{"compound": "the reaction cyclo[C(CH2CH3)CHCH(O)CHCHCH]* → cyclo[C(CHCH3)CHCH(O)CHCHCH]* + H* on Mo(111)", "method": "RPBE//rev-vdW-DF2", "remark": "not checked against measurements", "energy change of the surface reaction, each species adsorbed on its own [eV]": -0.24}
{"compound": "H loss from BHN(C(CH3)(NCH3))(CH3)* to give BN(C(CH3)(NCH3))(CH3)* + H* on the Cu(111) facet", "method": "r2SCAN+rVV10//rev-vdW-DF2", "remark": "not checked against measurements", "energy change of the surface reaction, each species adsorbed on its own [eV]": -0.05}
{"compound": "amorphous Al2O3 surface with an OH density of 7.2 nm⁻²", "system": "reaction Hf(MeCp)2Me2 → Hf(MeCp)2Me* + Me* (Hf(MeCp)2Me2 = dimethylbis(methylcyclopentadienyl)hafnium), 2.22 nm² cell", "method": "HSE06-D3(BJ)//r2SCAN+rVV10", "remark": "not checked against measurements; one patch of a glass that a learned potential made; the slab has a lower form", "adsorbed-product state energy with respect to the isolated reactants (with annealing of the surface) [eV]": -0.55}
{"compound": "otherwise H-saturated 4H-SiC(0001)", "system": "reaction BH2* → BH* + H* (decomposition of an adsorbed fragment; the group's H moves to a surface Si atom that is two bonds from its site) at two neighbouring top atoms (Si-BH2 and bare Si), 0.98 nm² cell", "method": "ωB97M-V//r2SCAN+rVV10", "remark": "not checked against measurements", "Δ_rE [eV]": 0.40}
{"compound": "reaction Pt(CH3)2(cod)* → Pt(cyclo[CH2CH2CHCHCH2CHCHCH])(CH3)2* + H* on Si-terminated PtSi(011) (axes b < a < c)", "system": "cod: 1,5-cyclooctadiene", "method": "RPBE//rev-vdW-DF2", "remark": "this method puts whole depositions too far uphill", "energy change of the surface reaction, each species adsorbed on its own [eV]": -0.57}
{"compound": "bare ruthenium(0001)", "system": "reaction SiMe2(C2H4CF3)(NMe2) → SiMe2(C2H4CF3)* + NMe2* (SiMe2(C2H4CF3)(NMe2) = (dimethylamino)dimethyl(3,3,3-trifluoropropyl)silane), 1.01 nm² cell", "method": "optB88-vdW//r2SCAN+rVV10", "remark": "not checked against measurements", "adsorbed-product state energy with respect to the isolated reactants (with annealing of the surface) [eV]": -1.81}
{"compound": "CH3NH2* dissociation to CH2NH2* + H* over Si-terminated TiSi(210) (lattice constants b < c < a)", "method": "RPBE//rev-vdW-DF2", "remark": "not checked against measurements", "energy change of the surface reaction, each species adsorbed on its own [eV]": 0.95}
{"compound": "amorphous WO3 with 4.1 OH per nm² (a model of tungsten's native oxide)", "system": "reaction O-H* + HfCp2Cl2 → O-Hf(C5H5)2Cl* + HCl (HfCp2Cl2 = dichlorobis(cyclopentadienyl)hafnium), 1.46 nm² cell", "method": "rev-vdW-DF2//r2SCAN+rVV10", "remark": "not checked against measurements; a structure isn't fully relaxed; one patch of a glass that a learned potential made", "reaction energy before product desorption, relative to the separated reactants [eV]": -0.72, "ΔE, separated reactants → separated products [eV]": -0.21, "desorption energy E_des of the gas-phase product [eV]": 0.51}
{"compound": "elementary step PH* → H* + P* on the Ni-terminated (100) surface of δ-phase Ni2Si in the b < a < c axis setting", "method": "optB88-vdW//rev-vdW-DF2", "remark": "not checked against measurements; the surface itself rearranges", "energy change of the surface reaction, each species adsorbed on its own [eV]": -0.34}
{"compound": "CH3CCHC(CH3)O* dissociation to CH3CCHCCH3* + O* on the NiAl(110) surface exposing both Al and Ni", "method": "r2SCAN+rVV10//rev-vdW-DF2", "remark": "not checked against measurements", "energy change of the surface reaction, each species adsorbed on its own [eV]": -0.49}
{"compound": "a-SiO2", "system": "reaction Si-O + HBr → Si-Br + H-O of one molecule with one Si-O bond, at one 1.61 Å bond picked as typical, with the attacked Si bonded to 4 O, and the leaving O to 2 Si at an angle of 158° to the bond", "method": "rev-vdW-DF2 on r2SCAN+rVV10 geometries", "remark": "the same calculation in r2SCAN+rVV10 missed its lab check on reaction energies; a learned potential made the glass", "ΔE_rxn (vs. free molecule + empty glass, negative = favourable) [eV]": 1.21}
{"compound": "CH2CNCH(ads) → CHCNCH(ads) + H(ads) on the Ir(111) surface", "method": "RPBE//rev-vdW-DF2", "remark": "not checked against measurements", "energy change of the surface reaction, each species adsorbed on its own [eV]": -0.17}
{"compound": "bare W(110)", "system": "reaction SiH(NMe2)3 → SiH(NMe2)2* + NMe2* (SiH(NMe2)3 = tris(dimethylamino)silane), 1.13 nm² cell", "method": "RPBE//r2SCAN+rVV10", "remark": "not checked against measurements", "reaction energy before product desorption, relative to the separated reactants [eV]": -0.42}
{"compound": "the reaction AlF* + H* → Al* + HF* on Rh(111)", "method": "rev-vdW-DF2", "remark": "this method puts whole depositions too far uphill", "energy change of the surface reaction, each species adsorbed on its own [eV]": 2.34}
{"compound": "clean (001) surface of C54-TiSi2", "system": "reaction Ru(tmm)(CO)3 → Ru(tmm)(CO)2* + CO* (Ru(tmm)(CO)3 = tricarbonyl(trimethylenemethane)ruthenium) at a full inhibitor layer of acetylacetone (enol) (bound by Hacac → C5H7O2* + H*; 2.6 per nm²), 1.57 nm² cell", "method": "optB88-vdW//r2SCAN+rVV10", "remark": "not checked against measurements; other bonds change too; the inhibitors move aside, over an unknown barrier; the slab has a lower form", "reaction energy before product desorption, relative to the separated reactants [eV]": 1.53}
{"compound": "amorphous HfO2 with 6.7 OH per nm²", "system": "reaction O-H* + Hf(MeCp)2Me2 → O-Hf(MeCp)Me2* + MeCpH (Hf(MeCp)2Me2 = dimethylbis(methylcyclopentadienyl)hafnium) at a full inhibitor layer of aniline (bound by aniline + OH* → C6H6N* + H2O; 4.2 per nm²), less one molecule per cell,, 1.19 nm² cell", "method": "ωB97M-V//r2SCAN+rVV10", "remark": "not checked against measurements; a surface atom is drawn up, over an unknown barrier; one patch of a glass that a learned potential made", "reaction energy before product desorption, relative to the separated reactants [eV]": 1.49, "ΔE, separated reactants → separated products [eV]": 0.95}
{"compound": "reaction TiCpNCl2* → TiCpNCl* + Cl* on N/Ti-terminated TiN(100)", "method": "rev-vdW-DF2", "remark": "this method puts whole depositions too far uphill", "energy change of the surface reaction, each species adsorbed on its own [eV]": -0.28}
{"compound": "amorphous SiO2 with one OH group to six Si (modelled as Si36O75H6)", "system": "reaction Si-O + HF → Si-F + H-O of one molecule with one Si-O bond, at one 1.61 Å bond picked as typical, with the attacked Si bonded to 4 O, and the leaving O to 2 Si at an angle of 156° to the bond", "method": "r2SCAN on r2SCAN+rVV10 geometries", "remark": "the same calculation in r2SCAN+rVV10 missed its lab check on reaction energies; the glass is a bond-switching model; the attacked bond doesn't fully break", "ΔE_rxn (vs. free molecule + empty glass, negative = favourable) [eV]": 0.12}
{"compound": "Si3H8* → SiH3SiH2SiH2* + H* on the Si-terminated CoSi2(111) surface", "method": "rev-vdW-DF2", "remark": "not checked against measurements; an adsorbed state has a lower form, perhaps behind a barrier; a pose with a barely broken bond is lower", "energy change of the surface reaction, each species adsorbed on its own [eV]": -1.03}
{"compound": "CH3C* dissociation into CH3* and C* on the Al-terminated RuAl(100) surface", "method": "optB88-vdW//rev-vdW-DF2", "remark": "not checked against measurements", "energy change of the surface reaction, each species adsorbed on its own [eV]": -0.18}
{"compound": "dimer-reconstructed Si(100)-(2×1) surface with each dimer atom capped by one H", "system": "etch step (*Ge)2(*GeH)SiH + F2(g) → (*Ge)2SiHF + *GeHF (F2 breaking the Si-Ge dimer bond; Ge in place of three of the site's Si neighbours), 1.18 nm² cell", "method": "ωB97M-V//r2SCAN+rVV10", "remark": "not checked against measurements", "ΔE_rxn (separated reactants → product) [eV]": -7.14, "reaction energy relative to the separated reactants, at the most favorable site found [eV]": -7.30}
{"compound": "amorphous MoO3 with 4.1 OH per nm² (a model of molybdenum's native oxide), carrying the product of Mo(CO)6 → Mo(CO)5* + CO", "system": "reaction Mo(CO)5* + H2 → Mo(CO)4(H2)* + CO, 1.46 nm² cell", "method": "r2SCAN+rVV10", "remark": "not checked against measurements; its electronic state is in doubt; one patch of a glass that a learned potential made; the precursor's own reaction is doubtful", "ΔE, separated reactants → separated products [eV]": 0.90}
{"compound": "GaAs(110) surface without adsorbates", "system": "reaction Ga(CH3)3(g) → Ga(CH3)2* + CH3* (dissociative adsorption; Ga(CH3)2 goes to the As atom and CH3 to the Ga atom) at two top atoms that surface each other across a trough (bare Ga and bare As), 1.35 nm² cell", "method": "RPBE//r2SCAN+rVV10", "remark": "not checked against measurements", "reaction energy ΔE, separated reactants → product [eV]": 0.10}
{"compound": "clean InP(110)", "system": "reaction Te (adatom) + P (top layer) → Te (top layer) + P (adatom) (an adatom's exchange into the top layer), 1.47 nm² cell", "method": "rev-vdW-DF2//r2SCAN+rVV10", "remark": "not checked against measurements", "Δ_rE [eV]": 0.57, "ΔE_r to the product at the lowest-energy site found [eV]": 0.47}